Simulation summary

Task: estimate the r2SCAN meta-GGA result for Cu2Ge (P-62m).
Answer: electrons per atom (filled shells, Cu 3d) 9.7, band centre from the Fermi level (filled shells, Cu 3d) -3.63 eV, electrons per atom (filled shells, Ge 4s) 1.6, band centre from the Fermi level (filled shells, Ge 4s) -9.25 eV, electrons per atom (filled shells, Ge 4p) 3.3 and band centre from the Fermi level (filled shells, Ge 4p) -4.47 eV

Q: What does r2SCAN meta-GGA give for Ce2Rh2Ga (No. 15)?
A: The electrons per atom (filled shells, Ga 4s) is 1.1, the band centre from the Fermi level (filled shells, Ga 4s) is -6.73 eV, the electrons per atom (filled shells, Ga 4p) is 2.0 and the band centre from the Fermi level (filled shells, Ga 4p) is -2.41 eV.

Task: estimate the r2SCAN+U result for MgCoP2O7 (No. 2).
Answer: electrons per atom (filled shells, Co 3d) 7.2, band centre from the valence band top (filled shells, Co 3d) -2.35 eV, electrons per atom (filled shells, P 3p) 1.1, band centre from the valence band top (filled shells, P 3p) -6.02 eV, electrons per atom (filled shells, O 2p) 5.1 and band centre from the valence band top (filled shells, O 2p) -3.55 eV

Task: estimate the r2SCAN meta-GGA result for ordered Ba0.5Sr0.5Sn (No. 26).
Answer: electrons per atom (filled shells, Ba 5p) 6.0, band centre from the Fermi level (filled shells, Ba 5p) -14.19 eV, electrons per atom (filled shells, Sn 5s) 1.6, band centre from the Fermi level (filled shells, Sn 5s) -7.29 eV, electrons per atom (filled shells, Sn 5p) 3.6 and band centre from the Fermi level (filled shells, Sn 5p) -2.01 eV

Task: estimate the r2SCAN meta-GGA result for phenacite (Be2SiO4).
Answer: electrons per atom (filled shells, Si 3p) 0.9, band centre from the valence band top (filled shells, Si 3p) -4.59 eV, electrons per atom (filled shells, O 2p) 5.1 and band centre from the valence band top (filled shells, O 2p) -3.08 eV

Task: estimate the r2SCAN+rVV10 result for Cs4KCuSb2 (R-3m).
Answer: electrons per atom (filled shells, Sb 5s) 1.8, band centre from the valence band top (filled shells, Sb 5s) -7.82 eV, electrons per atom (filled shells, Sb 5p) 4.7 and band centre from the valence band top (filled shells, Sb 5p) -0.91 eV

Task: estimate the r2SCAN meta-GGA result for Sr2Cu2TeSF2 (No. 99).
Answer: electrons per atom (filled shells, S 3p) 5.2, band centre from the valence band top (filled shells, S 3p) -4.05 eV, electrons per atom (filled shells, F 2p) 5.8 and band centre from the valence band top (filled shells, F 2p) -6.32 eV

Task: estimate the r2SCAN+U result for ZnFeRhO4 (No. 74).
Answer: electrons per atom (filled shells, Zn 3d) 9.9, band centre from the valence band top (filled shells, Zn 3d) -5.84 eV, electrons per atom (filled shells, Fe 3d) 5.7, band centre from the valence band top (filled shells, Fe 3d) -6.85 eV, electrons per atom (filled shells, Rh 4d) 7.3 and band centre from the valence band top (filled shells, Rh 4d) -2.40 eV

Q: What does r2SCAN meta-GGA give for Ca2Ir2GaAl3 (Cm)?
A: The electrons per atom (filled shells, Ir 5d) is 8.4, the band centre from the Fermi level (filled shells, Ir 5d) is -2.83 eV, the electrons per atom (filled shells, Ga 4s) is 1.2, the band centre from the Fermi level (filled shells, Ga 4s) is -6.62 eV, the electrons per atom (filled shells, Ga 4p) is 2.4 and the band centre from the Fermi level (filled shells, Ga 4p) is -2.98 eV.

Q: What does r2SCAN meta-GGA give for (NH4)2NaRh(NO2)6 (Fm-3)?
A: The electrons per atom (filled shells, O 2p) is 4.4 and the band centre from the valence band top (filled shells, O 2p) is -3.58 eV.

Task: estimate the r2SCAN meta-GGA result for ErPtGa (No. 62).
Answer: electrons per atom (filled shells, Er 5d) 2.1, band centre from the Fermi level (filled shells, Er 5d) -2.97 eV, electrons per atom (filled shells, Pt 5d) 8.9, band centre from the Fermi level (filled shells, Pt 5d) -3.77 eV, electrons per atom (filled shells, Ga 4s) 1.2 and band centre from the Fermi level (filled shells, Ga 4s) -6.92 eV

Task: estimate the r2SCAN meta-GGA result for BaZn4Ge3 (No. 123).
Answer: electrons per atom (filled shells, Ge 4p) 3.9 and band centre from the Fermi level (filled shells, Ge 4p) -3.01 eV

Task: estimate the r2SCAN meta-GGA result for NiIrSi2 (Pmm2).
Answer: electrons per atom (filled shells, Ni 3d) 8.9, band centre from the Fermi level (filled shells, Ni 3d) -2.53 eV, electrons per atom (filled shells, Ir 5d) 8.1, band centre from the Fermi level (filled shells, Ir 5d) -4.11 eV, electrons per atom (filled shells, Si 3p) 2.8 and band centre from the Fermi level (filled shells, Si 3p) -5.36 eV

Q: What does r2SCAN meta-GGA give for Ag2BiV3S6 (P-62m)?
A: The electrons per atom (filled shells, Ag 4d) is 9.8, the band centre from the Fermi level (filled shells, Ag 4d) is -3.98 eV, the electrons per atom (filled shells, Bi 6s) is 1.9, the band centre from the Fermi level (filled shells, Bi 6s) is -10.38 eV, the electrons per atom (filled shells, Bi 6p) is 3.3 and the band centre from the Fermi level (filled shells, Bi 6p) is -2.28 eV.

Q: What does r2SCAN meta-GGA give for AuInF6 (No. 92)?
A: The electrons per atom (filled shells, F 2p) is 5.5 and the band centre from the valence band top (filled shells, F 2p) is -2.46 eV.

Task: estimate the r2SCAN+rVV10 result for La4BiNS2 (No. 63).
Answer: electrons per atom (filled shells, La 5d) 1.8, band centre from the Fermi level (filled shells, La 5d) -2.84 eV, electrons per atom (filled shells, La 4f) 0.2, band centre from the Fermi level (filled shells, La 4f) -2.47 eV, electrons per atom (filled shells, Bi 6s) 1.6 and band centre from the Fermi level (filled shells, Bi 6s) -10.64 eV

Task: estimate the r2SCAN meta-GGA result for GdReH9 (P63/mmc).
Answer: electrons per atom (filled shells, Gd 5d) 1.8, band centre from the valence band top (filled shells, Gd 5d) -5.36 eV, electrons per atom (filled shells, Gd 4f) 7.1, band centre from the valence band top (filled shells, Gd 4f) -6.43 eV, electrons per atom (filled shells, Re 5d) 6.1 and band centre from the valence band top (filled shells, Re 5d) -5.49 eV

Q: What does r2SCAN meta-GGA give for Ni7Pt2Cu (No. 2)?
A: The electrons per atom (filled shells, Ni 3d) is 8.8, the band centre from the Fermi level (filled shells, Ni 3d) is -2.18 eV, the electrons per atom (filled shells, Pt 5d) is 9.0, the band centre from the Fermi level (filled shells, Pt 5d) is -4.06 eV, the electrons per atom (filled shells, Cu 3d) is 9.7 and the band centre from the Fermi level (filled shells, Cu 3d) is -3.00 eV.

Q: What does r2SCAN meta-GGA give for V6Ni7 (R-3m)?
A: The electrons per atom (filled shells, V 3d) is 3.9, the band centre from the Fermi level (filled shells, V 3d) is -1.91 eV, the electrons per atom (filled shells, Ni 3d) is 8.8 and the band centre from the Fermi level (filled shells, Ni 3d) is -2.60 eV.

Task: estimate the r2SCAN meta-GGA result for YRhIrIn (F-43m).
Answer: electrons per atom (filled shells, Y 4d) 2.2, band centre from the Fermi level (filled shells, Y 4d) -3.07 eV, electrons per atom (filled shells, Rh 4d) 8.4, band centre from the Fermi level (filled shells, Rh 4d) -2.46 eV, electrons per atom (filled shells, Ir 5d) 8.1 and band centre from the Fermi level (filled shells, Ir 5d) -2.59 eV

Task: estimate the r2SCAN meta-GGA result for La2Pd6Ge3 (No. 189).
Answer: electrons per atom (filled shells, Ge 4s) 1.4, band centre from the Fermi level (filled shells, Ge 4s) -8.94 eV, electrons per atom (filled shells, Ge 4p) 2.8 and band centre from the Fermi level (filled shells, Ge 4p) -3.09 eV

Task: estimate the r2SCAN meta-GGA result for Sr2MgPt4As3 (No. 115).
Answer: electrons per atom (filled shells, Pt 5d) 9.1, band centre from the Fermi level (filled shells, Pt 5d) -3.55 eV, electrons per atom (filled shells, As 4s) 1.7, band centre from the Fermi level (filled shells, As 4s) -11.88 eV, electrons per atom (filled shells, As 4p) 3.9 and band centre from the Fermi level (filled shells, As 4p) -4.34 eV

Task: estimate the r2SCAN+rVV10 result for Na3Y3PuSe8 (No. 166).
Answer: electrons per atom (filled shells, Y 4d) 1.8, electrons per atom (filled shells, Pu 6d) 2.4, electrons per atom (filled shells, Pu 5f) 5.1, band centre from the valence band top (filled shells, Pu 5f) -1.16 eV, electrons per atom (filled shells, Se 4p) 4.7 and band centre from the valence band top (filled shells, Se 4p) -1.70 eV

Q: What does r2SCAN+rVV10 give for C16H12ClFO2S (No. 2)?
A: The electrons per atom (filled shells, C 2p) is 2.8, the band centre from the valence band top (filled shells, C 2p) is -5.12 eV, the electrons per atom (filled shells, H 1s) is 0.7, the band centre from the valence band top (filled shells, H 1s) is -5.77 eV, the electrons per atom (filled shells, O 2p) is 4.5 and the band centre from the valence band top (filled shells, O 2p) is -4.18 eV.